Calculated properties

the gas-phase reaction Hf(NMe2)3(dmp) → Hf(NMe2)3 + dmp, dmp: 3-dimethylaminopropyl | ωB97M-V//PBE0-D3(BJ) (remark: not checked against measurements) | BDE at 298 K: 372.1 kJ/mol | ΔG_rxn at 298 K and 1 bar: 303 kJ/mol | ΔG_rxn at 500 K and 1 bar: 255 kJ/mol | ΔG_rxn at 700 K and 1 bar: 208 kJ/mol
the gas-phase reaction RuCpEt(CO)2 → RuCp(CO)2 + Et | PBE0-D3(BJ) (remark: not checked against measurements) | BDE at 298 K: 211.0 kJ/mol | ΔS_rxn at 298 K and 1 bar: 197 J/(mol K)
gas-phase reaction InBr3(PH3) → InBr3 + PH3 | CCSD(T)//PBE0-D3(BJ) | BDE at 298 K: 60.4 kJ/mol
the gas-phase reaction BMe2Br → BMeBr + Me | CCSD(T)//PBE0-D3(BJ) (remark: not checked against measurements) | BDE at 298 K: 433.4 kJ/mol
gas-phase reaction Ti(CF3)(OMe)3 → Ti(CF3)(OMe)2 + OMe | CCSD(T)//PBE0-D3(BJ) (remark: not checked against measurements; a species has a lower, rearranged form) | BDE at 298 K: 414.8 kJ/mol
gas-phase reaction Ge(OMe)2 → Ge(OMe) + OMe | ωB97M(2)//PBE0-D3(BJ) (remark: not checked against measurements) | BDE at 298 K: 390.8 kJ/mol
gas-phase reaction PbCl3 → PbCl2 + Cl | r²SCAN-D4//PBE0-D3(BJ) | BDE at 298 K: 126.7 kJ/mol
gas-phase reaction GaF3(CO) → GaF3 + CO | PBE0-D3(BJ) (remark: this method missed its lab check) | BDE at 298 K: 49.7 kJ/mol | ΔS_rxn at 298 K and 1 bar: 127 J/(mol K)
the gas-phase reaction TeMe(NH2) → TeMe + NH2 | ωB97M-V//PBE0-D3(BJ) (remark: not checked against measurements; spin-orbit coupling is treated only roughly) | BDE at 298 K: 215.1 kJ/mol | ΔG_rxn at 298 K and 1 bar: 172 kJ/mol | ΔG_rxn at 500 K and 1 bar: 142 kJ/mol | ΔG_rxn at 700 K and 1 bar: 113 kJ/mol
the gas-phase reaction Te(iBu)2 → Te(iBu) + iBu | r²SCAN-D4//PBE0-D3(BJ) | BDE at 298 K: 197.5 kJ/mol
gas-phase reaction Nb(NtBu)(NH2)3 → Nb(NtBu)(NH2)2 + NH2 | ωB97M(2)//PBE0-D3(BJ) (remark: not checked against measurements) | BDE at 298 K: 396.1 kJ/mol
gas-phase reaction GaCl2(NHtBu) → GaCl2 + NHtBu | PBE0-D3(BJ) (remark: not checked against measurements) | BDE at 298 K: 323.0 kJ/mol | ΔS_rxn at 298 K and 1 bar: 179 J/(mol K)